Calculated properties

With r2SCAN, we obtain for PtRh3Al4 (No. 229) (on the lattice of PtNi3Al4) a mean nearest-neighbour (NN) spacing of 2.533 Å and a ⟨d_NN⟩ (Rh site, 8-fold coordination) of 2.533 Å.

With r2SCAN, we obtain for Hf5Au3 (No. 123) (+4.5% shear strain between [110] and [001]) a mean nearest-neighbour (NN) spacing of 2.872 Å, a d_min(Hf–first shell) of 2.860 Å and a distance from Hf to its farthest first-shell neighbor of 3.232 Å.

With r2SCAN, we obtain for Pb4MgSeTe4 (No. 139) (on the lattice of Pb4CdSeTe4) a mean nearest-neighbour (NN) spacing of 2.987 Å and a ⟨d_NN⟩ (Mg site, 6-fold coordination) of 3.107 Å.

With r2SCAN, we obtain for CuAl8 (No. 139) (+2% biaxial strain in the (001) plane, other dimensions held) a mean nearest-neighbour (NN) spacing of 2.785 Å, a d_min(Cu–first shell) of 2.778 Å and a distance from Cu to its farthest first-shell neighbor of 2.816 Å.

With HSE06, we obtain for Cu6SnMoS8 (F-43m) (+3.6% shear strain between [110] and [001]) a mean nearest-neighbour (NN) spacing of 2.297 Å, a d_min(Cu–first shell) of 2.313 Å and a distance from Cu to its farthest first-shell neighbor of 2.339 Å.

Calculations on a 2D form of NbMoS4 (+2% biaxial strain in its plane) with r2SCAN yield a mean nearest-neighbour (NN) spacing of 2.440 Å, a height difference Δz between the highest and lowest atoms of 3.063 Å, a d_min(S–first shell) of 2.431 Å and a distance from S to its farthest first-shell neighbor of 2.495 Å.

Calculations on DyAgCu4 (F-43m) (+2% biaxial strain in the (111) plane, other dimensions held) with PBEsol yield a mean nearest-neighbour (NN) spacing of 2.631 Å, a d_min(Ag–first shell) of 2.910 Å and a distance from Ag to its farthest first-shell neighbor of 3.095 Å.

Calculations on ordered Hf0.5Zr0.5SnS4 (No. 10) (+4.5% shear strain between [100] and [010]) with HSE06+D3 yield a mean nearest-neighbour (NN) spacing of 2.514 Å, a d_min(S–first shell) of 2.505 Å and a distance from S to its farthest first-shell neighbor of 2.607 Å.

Calculations on NaH (No. 186) (on the lattice of AgH) with PBEsol yield a mean nearest-neighbour (NN) spacing of 1.913 Å and a ⟨d_NN⟩ (Na site, 4-fold coordination) of 1.920 Å.

With PBEsol, we obtain for CuGaS2 (I-42d) (on the lattice of CuGaSe2) a mean nearest-neighbour (NN) spacing of 2.415 Å and a ⟨d_NN⟩ (S site, 4-fold coordination) of 2.416 Å.

Calculations on Ru3Ga (No. 221) (on the lattice of Fe3Ga) with r2SCAN yield a mean nearest-neighbour (NN) spacing of 2.574 Å and a ⟨d_NN⟩ (Ru site, 12-fold coordination) of 2.574 Å.

With r2SCAN+D3(BJ), we obtain for HfSnSe4 (No. 12) (on the lattice of HfSnS4) a mean nearest-neighbour (NN) spacing of 2.634 Å and a ⟨d_NN⟩ (Se site, 3-fold coordination) of 2.648 Å.

With r2SCAN, we obtain for In5Al3P4Sb4 (R3m) (on the lattice of In5Al3As4Sb4) a mean nearest-neighbour (NN) spacing of 2.598 Å and a ⟨d_NN⟩ (P site, 4-fold coordination) of 2.605 Å.

Calculations on rhombohedral Bi2Se3 (No. 166) (+1% uniaxial strain along [11-20], other dimensions held) with HSE06+D3 yield a mean nearest-neighbour (NN) spacing of 2.885 Å, a d_min(Se–first shell) of 2.838 Å and a distance from Se to its farthest first-shell neighbor of 3.075 Å.

Calculations on Cu2NiSn (No. 123) (-4.5% uniaxial strain along [110], other dimensions held) with r2SCAN yield a mean nearest-neighbour (NN) spacing of 2.500 Å, a d_min(Ni–first shell) of 2.500 Å and a distance from Ni to its farthest first-shell neighbor of 2.669 Å.

With rev-vdW-DF2, we obtain for VZrPtS6 (No. 156) (on the lattice of HfZrPtS6) a mean nearest-neighbour (NN) spacing of 2.472 Å and a ⟨d_NN⟩ (V site, 6-fold coordination) of 2.446 Å.

With r2SCAN, we obtain for a 2D form of TaSSe a mean nearest-neighbour (NN) spacing of 2.515 Å, a height difference Δz between the highest and lowest atoms of 3.203 Å, a cell parameter a of 3.405 Å and a ⟨d_NN⟩ (Ta site, 6-fold coordination) of 2.537 Å.

Calculations on Ba2CuAg3O4 (No. 12) (+2.4% biaxial strain in the (001) plane, other dimensions held) with r2SCAN yield a mean nearest-neighbour (NN) spacing of 2.125 Å, a d_min(Ba–first shell) of 2.626 Å and a distance from Ba to its farthest first-shell neighbor of 3.039 Å.

With HSE06+D3, we obtain for In2Ga4TeS3Se2 (Cm) (+3% shear strain between [010] and [001]) a mean nearest-neighbour (NN) spacing of 2.444 Å, a d_min(S–first shell) of 2.342 Å and a distance from S to its farthest first-shell neighbor of 2.543 Å.

Calculations on ErCu2As2 (No. 164) (on the lattice of UCu2As2) with PBEsol yield a mean nearest-neighbour (NN) spacing of 2.494 Å and a ⟨d_NN⟩ (Er site, 6-fold coordination) of 2.862 Å.

Calculations on WGaBr6 (No. 216) (on the lattice of WGaCl6) with r2SCAN yield a mean nearest-neighbour (NN) spacing of 2.567 Å and a mean distance between the Br site and its first-shell neighbors of 2.447 Å.

Calculations on GeH3Cl (No. 36) (on the lattice of SiH3Cl) with HSE06+D3 yield a mean nearest-neighbour (NN) spacing of 1.651 Å and a ⟨d_NN⟩ (Ge site, 3-fold coordination) of 1.515 Å.

With r2SCAN, we obtain for Ru3Cu4Co (Amm2) (on the lattice of Ru3Rh4Co) a mean nearest-neighbour (NN) spacing of 2.624 Å and a ⟨d_NN⟩ (Cu site, 12-fold coordination) of 2.669 Å.

Calculations on PbHfS3 (No. 148) (+0.75% shear strain between [11-20] and [0001]) with HSE06 yield a mean nearest-neighbour (NN) spacing of 2.578 Å, a d_min(S–first shell) of 2.512 Å and a distance from S to its farthest first-shell neighbor of 2.572 Å.

With HSE06, we obtain for K2PbCl4 (No. 12) (+1.6% biaxial strain in the (001) plane, other dimensions held) a mean nearest-neighbour (NN) spacing of 3.002 Å, a d_min(Cl–first shell) of 2.844 Å and a distance from Cl to its farthest first-shell neighbor of 3.330 Å.

Calculations on ordered Hf0.5Zr0.25Ti0.25Se2 (No. 3) (+1.6% biaxial strain in the (100) plane, other dimensions held) with r2SCAN+D3(BJ) yield a mean nearest-neighbour (NN) spacing of 2.627 Å, a d_min(Ti–first shell) of 2.594 Å and a distance from Ti to its farthest first-shell neighbor of 2.599 Å.

With r2SCAN+rVV10, we obtain for Sn2GeS6 (No. 164) (on the lattice of Sn2GeSe6) a mean nearest-neighbour (NN) spacing of 2.577 Å and a ⟨d_NN⟩ (S site, 3-fold coordination) of 2.577 Å.

Calculations on TiTa3B4 (No. 25) (+2.4% uniaxial strain along [001], other dimensions held) with r2SCAN yield a mean nearest-neighbour (NN) spacing of 2.128 Å, a d_min(Ta–first shell) of 2.396 Å and a distance from Ta to its farthest first-shell neighbor of 2.676 Å.

With r2SCAN+D3(BJ), we obtain for CuF3 (C2/m) (+1.5% shear strain between [010] and [001]) a mean nearest-neighbour (NN) spacing of 1.901 Å, a d_min(F–first shell) of 1.900 Å and a distance from F to its farthest first-shell neighbor of 1.902 Å.

Calculations on Mg2HfTiN4 (P-1) (P2/m order) with HSE06 (remark: doubtful: the cells may differ in a second way, such as a distortion that only some of them made, so their differences needn't come from the stated change) yield a mean nearest-neighbour (NN) spacing of 2.142 Å.

Calculations on 4H-SiC (P63mc) (+4.5% shear strain between [1-100] and [11-20]) with HSE06 yield a mean nearest-neighbour (NN) spacing of 1.866 Å, a d_min(Si–first shell) of 1.865 Å and a distance from Si to its farthest first-shell neighbor of 1.898 Å.

Calculations on Pb4SnS3Se2 (No. 139) (+2% uniaxial strain along [110], other dimensions held) with HSE06 yield a mean nearest-neighbour (NN) spacing of 2.948 Å, a d_min(Sn–first shell) of 2.971 Å and a distance from Sn to its farthest first-shell neighbor of 3.072 Å.